Formula & Symmetry & Theory & Result \\
\hline
Sc6Ge & C2/m, no. 12 & r2SCAN & formation enthalpy -0.3 eV/atom \\
ScOBr & P213, no. 198 & r²SCAN+D4 & shear modulus 47 GPa; tensile modulus 122 GPa \\